DFT results

crystal, symmetry, case, theory, remark, result
Sc2IrAg, Fm-3m, -, vdW-DF-cx, doubtful: it includes the strain energy of another functional's geometry, energy of formation -0.70 eV per atom
InGa3Te2Se2, R3m, +1% (0001) biaxial strain, PET-OMat-S+D3(BJ) (machine-learned potential), -, volume 28.6 Å³ per atom